{"compound": "orthorhombic Ta2AlC", "space_group": "Cmcm", "method": "DFT-PBEsol", "calculated VBM–CBM gap [eV]": 0.00, "expt.": "Ta2AlC (211 MAX phase, P63/mmc): band gap 0 eV (a metal, no gap)"}
{"compound": "Cu2SnTe3", "space_group": "Imm2", "system": "(010) surface, 12.9 Å film", "method": "DFT (LDA)", "calculated VBM–CBM gap [eV]": 0.00}